Calculated properties

crystal & space group & method & result \\
\hline
K3BiO4 & P-1 & DFT-r2SCAN & elastic constant (C11) 77.3 GPa; elastic constant (C12) 25.3 GPa; elastic constant (C13) 22.6 GPa; elastic constant (C22) 75.8 GPa; elastic constant (C23) 30.9 GPa; elastic constant (C33) 55.5 GPa \\
C8H10Cu2F4N4O2 & P21/c & r2SCAN+rVV10 & elastic constant (C44) 13.2 GPa; elastic constant (C55) 16.4 GPa; elastic constant (C66) 6.4 GPa; elastic constant (C15) -0.8 GPa; elastic constant (C25) -5.2 GPa; elastic constant (C35) 2.2 GPa \\
YRh8P2 & C2/m & DFT-r2SCAN & elastic constant (C46) -21.0 GPa \\
AgMgIn4Se8 & R3m & r2SCAN+rVV10 & elastic constant (C11) 79.9 GPa; elastic constant (C12) 58.3 GPa; elastic constant (C13) 51.1 GPa; elastic constant (C33) 75.7 GPa; elastic constant (C44) 8.9 GPa; elastic constant (C14) 3.8 GPa \\